We ran HSE06 on yttrium fluoride (Pmmn, #59) and found that its a is 3.662 angstrom, its lattice parameter b is 4.877 angstrom, its lattice constant c is 5.311 angstrom, its mass per unit volume is 5.110 g/cm^3 and its avg. NN distance rNN is 2.311 angstrom. Measurements on YF3 (Pnma) find a density of 5.07 g/cm³.
When PdNi₂B (Cmcm, #63) (biaxially strained by +1% in the (001) plane) is calculated with r2SCAN, the average volume per atom is 10.3 A^3/atom.